Q: What does r2SCAN+SOC give for Sn6Si5C in No. 8?
A: The DOS within ~0.4 eV of EF is 0.120 states/eV per atom.

Q: What does DFT (r2SCAN) give for HgPb4Se4Te in No. 107 (remark: doubtful)?
A: The DOS within ~0.4 eV of EF is 0.128 states/eV per atom.